Simulation summary

Sb replacing Sn (site 1 of 2) in tetragonal ordered Sn0.5Ge0.5 in P-4m2, tetragonal (1 in 16) was studied in GGA-PBEsol (remark: doubtful), where its substitutional energy equals 0.24 eV.